DFT results

Q: What does r2SCAN on r2SCAN+rVV10 geometries give for a surface Si atom (bonded to 3 N, and to O of the adsorbate; 0.2 Å below the adsorbate-free surface's top heavy atom; one of 2 alike) beside reacted hexafluoroacetylacetone (enol) (split into C5HF6O2 (on N and Si) and H (on N)) on bare (0001) face of beta-Si3N4 (0.67 nm⁻² coverage) (remark: the surface is metastable, as it has a lower form; other products may be lower)?
A: The atoms-in-molecules (AIM) charge on Si in the ground state is 3.12 e, the atoms-in-molecules (AIM) charge on Si with the core vacancy present and its charge counted is 3.15 e and the CLS_max − CLS_min for Si 2p3/2 over like atoms (initial state) is 0.16 eV.

Q: What does HSE06 give for F on C's site next to Ge on Si's site in 4H-SiC (space group P63mc) (4H polytype, charge 0, spin 1/2, on the hexagonal site of Si and the quasi-cubic site of C, about C1 symmetry, nucleus: Si with 3 C at 1.83 to 1.85 Å and 1 Si at 2.65 Å, with the most spin) (remark: the isotropic part lacks core polarization)?
A: The Si-29 contact hyperfine constant is -116 MHz and the anisotropic ²⁹Si hyperfine constant b (A∥ = a + 2b) is -53.9 MHz.